Computed values

DFT-r2SCAN gives SrMgPt2In in I-4m2, tetragonal a R(450 nm) of 47 %, a R(550 nm) of 48 %, a R(633 nm) of 54 % and a R(650 nm) of 54 %. DFT-r2SCAN gives Ag3Te in Pm-3m, cubic a R(450 nm) of 61 %, a R(550 nm) of 58 %, a R(633 nm) of 47 % and a R(650 nm) of 45 %. DFT-r2SCAN predicts that MgAgAl4 in C2/m, monoclinic has a R(450 nm) of 83 %, a R(550 nm) of 78 %, a R(633 nm) of 77 % and a R(650 nm) of 77 %. DFT-r2SCAN predicts that ZrTi3Au4 in P4mm, tetragonal has a R(450 nm) of 50 %, a R(550 nm) of 57 %, a R(633 nm) of 57 % and a R(650 nm) of 57 %. DFT-r2SCAN gives TiCuAu2 in Pmmn, orthorhombic a R(450 nm) of 47 %, a R(550 nm) of 46 %, a R(633 nm) of 49 % and a R(650 nm) of 51 %. DFT-r2SCAN gives Y3Cu4Zn2 in Amm2, orthorhombic a R(450 nm) of 53 %, a R(550 nm) of 52 %, a R(633 nm) of 48 % and a R(650 nm) of 49 %. DFT-r2SCAN gives LaYSc6 in P-6m2, hexagonal a R(450 nm) of 61 %, a R(550 nm) of 58 %, a R(633 nm) of 56 % and a R(650 nm) of 55 %. DFT-r2SCAN gives MgPd6Pt in Fm-3m, cubic a R(450 nm) of 61 %, a R(550 nm) of 69 %, a R(633 nm) of 74 % and a R(650 nm) of 76 %. DFT-r2SCAN gives La2MgPt3Sn4 in P-4m2, tetragonal a R(450 nm) of 44 %, a R(550 nm) of 48 %, a R(633 nm) of 47 % and a R(650 nm) of 46 %. DFT-r2SCAN predicts that Zr2AlSi2 in Immm, orthorhombic has a R(450 nm) of 50 %, a R(550 nm) of 51 %, a R(633 nm) of 54 % and a R(650 nm) of 54 %. DFT-r2SCAN predicts that NbRhPt3 in Cmcm, orthorhombic has a R(450 nm) of 64 %, a R(550 nm) of 64 %, a R(633 nm) of 62 % and a R(650 nm) of 62 %. DFT-r2SCAN gives TaNbNiP in P2_1/m, monoclinic a R(450 nm) of 49 %, a R(550 nm) of 51 %, a R(633 nm) of 53 % and a R(650 nm) of 53 %. DFT-r2SCAN gives MgRh3B in P6_3/mmc, hexagonal a R(450 nm) of 60 %, a R(550 nm) of 63 %, a R(633 nm) of 63 % and a R(650 nm) of 62 %. DFT-r2SCAN predicts that Ti6Al2O in P-3m1, trigonal has a R(450 nm) of 49 %, a R(550 nm) of 53 %, a R(633 nm) of 55 % and a R(650 nm) of 55 %. DFT-r2SCAN predicts that La3Au2N in Cmcm, orthorhombic has a R(450 nm) of 23 %, a R(550 nm) of 44 %, a R(633 nm) of 53 % and a R(650 nm) of 54 %. r2SCAN+rVV10 gives Ba4Bi5As2 in P2/m, monoclinic a R(450 nm) of 42 %, a R(550 nm) of 49 %, a R(633 nm) of 51 % and a R(650 nm) of 52 %. DFT-r2SCAN predicts that Sc3Ru3Ge2P in P-62m, hexagonal has a R(450 nm) of 46 %, a R(550 nm) of 47 %, a R(633 nm) of 50 % and a R(650 nm) of 50 %. DFT-r2SCAN predicts that Mn2Al3 in I4/mmm has a R(450 nm) of 57 %, a R(550 nm) of 58 %, a R(633 nm) of 59 % and a R(650 nm) of 60 %. DFT-r2SCAN predicts that Ta3Ru4Ga in P4/mmm, tetragonal has a R(450 nm) of 54 %, a R(550 nm) of 53 %, a R(633 nm) of 52 % and a R(650 nm) of 51 %. DFT-r2SCAN predicts that MgPd2Al in Fm-3m, cubic has a R(450 nm) of 31 %, a R(550 nm) of 60 %, a R(633 nm) of 80 % and a R(650 nm) of 83 %. DFT-r2SCAN predicts that Mg4Ag5Ga2 in C2/m, monoclinic has a R(450 nm) of 73 %, a R(550 nm) of 70 %, a R(633 nm) of 70 % and a R(650 nm) of 71 %. DFT-r2SCAN predicts that Pd13S3 in Fd-3m, cubic has a R(450 nm) of 50 %, a R(550 nm) of 51 %, a R(633 nm) of 57 % and a R(650 nm) of 56 %. DFT-r2SCAN gives Ni4AlSi3 in R3 a R(450 nm) of 54 %, a R(550 nm) of 55 %, a R(633 nm) of 55 % and a R(650 nm) of 54 %. DFT-r2SCAN predicts that Zr4GaSb in P4/mcc, tetragonal has a R(450 nm) of 46 %, a R(550 nm) of 52 %, a R(633 nm) of 51 % and a R(650 nm) of 51 %. DFT-r2SCAN predicts that Sc5SbAs4 in I4/m has a R(450 nm) of 41 %, a R(550 nm) of 42 %, a R(633 nm) of 43 % and a R(650 nm) of 43 %. DFT-r2SCAN gives Nb6CuGa in Pm-3 a R(450 nm) of 59 %, a R(550 nm) of 61 %, a R(633 nm) of 65 % and a R(650 nm) of 66 %. DFT-r2SCAN predicts that HoPdAs in Pnma, orthorhombic has a R(450 nm) of 44 %, a R(550 nm) of 47 %, a R(633 nm) of 47 % and a R(650 nm) of 47 %. DFT-r2SCAN gives TiNbN2 in P4/mmm a R(450 nm) of 70 %, a R(550 nm) of 86 %, a R(633 nm) of 91 % and a R(650 nm) of 92 %. DFT-r2SCAN gives La3PtAu2 in Immm, orthorhombic a R(450 nm) of 34 %, a R(550 nm) of 86 %, a R(633 nm) of 83 % and a R(650 nm) of 81 %. DFT-r2SCAN gives Al8C3N4 in R-3m, rhombohedral a R(450 nm) of 16 %, a R(550 nm) of 16 %, a R(633 nm) of 14 % and a R(650 nm) of 14 %. DFT-r2SCAN gives ZrAu9 in C2/m a R(450 nm) of 58 %, a R(550 nm) of 58 %, a R(633 nm) of 61 % and a R(650 nm) of 62 %. DFT-r2SCAN predicts that HfNiCuIn in F-43m has a R(450 nm) of 39 %, a R(550 nm) of 38 %, a R(633 nm) of 49 % and a R(650 nm) of 52 %.